formula	space group	case	theory	remark	result
gaseous Mo(EtCp)2H	-	name: bis(ethylcyclopentadienyl)hydridomolybdenum	PBE0-D3(BJ)//ωB97X-D3(BJ)	not checked against measurements	IP_vert 5.91 eV; electron affinity (vertical) 0.42 eV; AEA 0.60 eV; vertical photodetachment energy of the anion 0.66 eV
anatase titania	I41/amd	nearest-neighbor N_{O}–H_{i} pair, charge +1, spin 1/2, about Cs symmetry, nucleus: O with 3 Ti at 1.92 to 2.05 Å, 2.55 Å from the atom with the most spin, mean of 2 alike	r2SCAN on HSE06 geometries	this charge is never the stable one; in a test radical the isotropic part was over 25% off the all-electron value	¹⁷O isotropic hyperfine coupling constant -16.8 MHz; electron–nuclear dipolar coupling constant T for ¹⁷O (A∥ = A_iso + 2T) -9.40 MHz
bare Cu(111) slab	-	reaction Si2Cl6 → Si2Cl5* + Cl* at a full inhibitor layer of butanethiol (bound by BuSH → C4H9S* + ½ H2; 6.1 per nm²), cell footprint 1.48 nm², gas pressure set to 10 Pa	transition-state theory on optB88-vdW//r2SCAN+rVV10	not checked against measurements; a surface atom is drawn up, over an unknown barrier; from a constrained structure, not a true saddle; its electronic state is in doubt; the final products' energy is unknown; with estimated vibrations	log10 of the net rate per site in s⁻¹ at 250 °C, ignoring competing reactions -41.3; log10 of the net rate per site in s⁻¹ at 400 °C, ignoring competing reactions -32.1; log10 of the net rate per site in s⁻¹ at 550 °C, ignoring competing reactions -26.2
excess Ru atom in non-crystalline Zn2SiO4	-	electron chemical potential at midgap	PBEsol on r2SCAN geometries	not checked against measurements; a learned potential made the glass	lowest-energy charge state 1 e
antipolar orthorhombic (Pbca) ZrO2 with In on 3.12% of the cation sites and Ta on 3.12% of the cation sites	-	stress-free, one quasi-random Zr30InTaO64 cell	r2SCAN+rVV10	not checked against measurements	ΔE relative to the polar Pca2_1 phase -14.4 meV per formula unit
a-InGaZnO4 at a low density of 5.24 g/cm³	-	O atom (bonded to 1 In, 1 Ga and 1 Zn; 3.62 Å from the defect) at an O vacancy holding two H (charge 0; as two H on metals; the missing O was bonded to 2 In and 2 Zn; nearest metals Zn at 2.1 Å, In at 2.2 Å, Zn at 2.6 Å, In at 3.2 Å and Ga at 3.4 Å)	LAK on r2SCAN geometries	such values missed their lab check; a learned potential made the glass; includes a lasting rearrangement of the glass	¹⁷O quadrupole coupling constant (C_Q) 5.36 MHz
SiCl4 on fluorinated bixbyite In2O3(111) (10.1 F/nm²)	-	molecularly adsorbed at 0.56 per nm²	r2SCAN+rVV10	one of several forms of this termination; at best metastable, as a reacted form is lower in r2SCAN+rVV10; a bond of the surface opens	total Bader charge summed over the adsorbate atoms, net of nuclear charge 0.20 e; change in vacuum level on adsorption -0.03 eV
beta-gallia	C2/m	Au_{Ga}, 0 charge state, on the gallium site with 6 oxygen neighbors between 1.94 and 2.07 Å	r2SCAN meta-GGA	such values missed their lab check, which had only other elements	initial-state Ga 2p core-level binding energy shift relative to pristine bulk for an atom 3.4 Å from the defect center (3rd highest value among 3 inequivalent site types at that distance) -0.27 eV; initial-state chemical shift of the gallium 2p binding energy with respect to the defect-free host, averaged over 2 atoms 3.4 Å from the defect centre (2nd of 3 environments at that distance in descending order of value) 0.15 eV; initial-state Ga 2p BE shift vs. pristine bulk (one atom at 3.4 Å from the defect center, highest-valued of 3 distinct environments there) 0.24 eV